DFT results

Within GGA-PBEsol, the band of the O-H stretch of OH bonded to Si (one mode per cell) at the reacting site before the step Ta-O-H* + HfCl4 → Ta-O-HfCl3* + HCl (earlier: TaCl5 binds at O-H and loses Cl as HCl, then H2O replaces the grafted group's Cl with OH, releasing HCl (four times)) on α-cristobalite SiO2(101) with 4.9 single silanols per nm² (1.6 nm² cell) is found to have a mean length of the bonds involved in the stretch of 0.979 Å.